Simulation summary

transition-state theory on HSE06-D3(BJ)//r²SCAN+rVV10 run on Si(001) surface with a 2×1 surface unit cell and H termination, reaction H* + H* → H2(g) (recombinative desorption) at neighbouring atoms of two dimers in one row (Ge-H and Ge-H), 2.36 nm² cell (remark: r2SCAN+rVV10 missed its lab check on barriers) finished: log10 k (k in s⁻¹) at 400 °C = 1.4, log10 k (k in s⁻¹) at 600 °C = 4.4, log10 k (k in s⁻¹) at 800 °C = 6.2, log10 k (k in s⁻¹) at 1000 °C = 7.5
transition-state theory on HSE06-D3(BJ)//r²SCAN+rVV10 with a CCSD(T) cluster correction run on hydroxylated (101) surface of α-cristobalite SiO2, 4.9 OH nm⁻², all single silanols, reaction O-MoCl4* + BH3 → O-MoHCl3* + BH2Cl (ligand swap with a co-reactant; following O-H* + MoCl5 → O-MoCl4* + HCl; the grafted Mo is bonded to one O of the surface), 1.63 nm² cell (remark: not checked against measurements; the products lie above the transition state) finished: base-10 logarithm of the rate constant (s⁻¹) at 100 °C, with the adsorbed state as the initial state = 7.2, base-10 logarithm of the rate constant (s⁻¹) at 200 °C, with the adsorbed state as the initial state = 8.6, base-10 logarithm of the rate constant (s⁻¹) at 300 °C, with the adsorbed state as the initial state = 9.5, base-10 logarithm of the rate constant (s⁻¹) at 400 °C, with the adsorbed state as the initial state = 10.2
transition-state theory on RPBE//r²SCAN+rVV10 run on H-covered Si(111) with one adatom bound to each topmost Si, etch step (*Si)3SiH + I(g) → (*Si)3Si• + HI(g) (I• taking H), 1.15 nm² cell (remark: r2SCAN+rVV10 missed its lab check on barriers; semilocal DFT tends to lower or remove radicals' barriers; the products lie above the transition state; the saddle may be that of another motion) finished: log10 of the forward rate constant (s⁻¹) at 25 °C, starting from the adsorbed reactant = 7.6, log10 of the forward rate constant (s⁻¹) at 250 °C, starting from the adsorbed reactant = 10.5, log10 of the forward rate constant (s⁻¹) at 600 °C, starting from the adsorbed reactant = 12.0